First-principles data

Compound; Symmetry; Case; Functional; Remark; Result
CuZn₂WO₆; P1, #1; V_O (q = 0) (site 1 of 6), 30-atom cell, from the pure elements; AM05; doubtful: it includes the strain energy of another functional's geometry; formation enthalpy 3.13 eV
SrSi2-type BaSi₂; -; Baᵢ (q = 0), 24-atom cell, Si-rich; SG4; -; formation enthalpy 4.75 eV
HfCuSn; P4/nmm, #129; Mn_Hf, 1 in 8; DFT (PBEsol); doubtful; substitution energy E_sub 3.07 eV
RbInP; C2/m, #12; -; DFT (PBEsol); -; volume per atom 28.1 Å3/atom
ordered Cd₀.₂₅Hg₀.₅Zn₀.₂₅Te; P1, #1; Teᵢ (q = 0), 32-atom cell; hybrid DFT (HSE06); -; "calculated max. energy gap near EF 0.730 eV; calculated gap between the highest occupied and lowest unoccupied levels 0.730 eV"
SrGe₂As₂; -; V_Ge (q = 0) in a sheet, 35-atom cell, from the pure elements; DFT (PBEsol); -; formation enthalpy 1.17 eV
(010)-oriented ordered GaP₀.₅As₀.₅ surface; P2₁/m, #11; 17.6 Å film; PET-OMAD-S (machine-learned potential); -; surface energy σ 0.75 J/m²
(110)-oriented Ti₂TaMo₃ surface; P4mm, #99; 6.7 Å film; r2SCAN+SOC; -; calculated bandgap 0.00 eV